{"compound": "tetragonal Fe4PdAl5 intermetallic", "space_group": "P4/mmm", "method": "PBEsol", "lattice parameter a [angstrom]": 2.884, "c-axis length [angstrom]": 14.40, "mass density [g/cm^3]": 6.442, "average nearest-neighbor distance [angstrom]": 2.471}
{"compound": "tetragonal InAlB2As4", "space_group": "I-42m", "method": "r²SCAN", "hole effective mass (harmonic mean over directions) [m0]": 0.184, "Voigt–Reuss–Hill shear modulus [GPa]": 58.87, "Hill-averaged Young's modulus [GPa]": 145.1, "second-order elastic constant C11 [GPa]": 137.2, "second-order elastic constant C12 [GPa]": 62.24}
{"compound": "hexagonal VTi2C2 (vanadium titanium carbide)", "space_group": "P6_3/mmc", "method": "PBEsol", "mass density [g/cm^3]": 4.960, "average nearest-neighbor distance [angstrom]": 2.049, "lattice parameter a [angstrom]": 3.000, "c-axis length [angstrom]": 14.66, "mean V-site bond distance (CN = 6) [angstrom]": 2.104}
{"compound": "tetragonal La2Pt4Al3Si (lanthanum platinum aluminum silicide)", "space_group": "P-4m2", "method": "r²SCAN", "DOS within ~0.2 eV of E_F [states/eV per atom]": 0.533}